[hybrid DFT (HSE06)] amorphous Sr₀.₅₂Si₀.₃₆Ta₀.₁₂O₁.₂₁₈N₀.₂₁₅ (remark: a learned potential made the glass): calculated energy gap including band tails = 4.279 eV
[DFT (r2SCAN)] amorphous Hf58Al30Zr12 oxide (remark: a learned potential made the glass): static k value = 16.431
[r²SCAN with HSE06's shift] amorphous Sn₁₁Te₈₉ (remark: a learned potential made the glass): index of refraction at 1550 nm = 5.413
[hybrid DFT (HSE06)] amorphous HfO2, interstitial H, mean over sites (remark: this method failed its lab check; a learned potential made the glass): E(+/-) - E_VBM = 3.73 eV, E_CBM - E(+/-) = 1.91 eV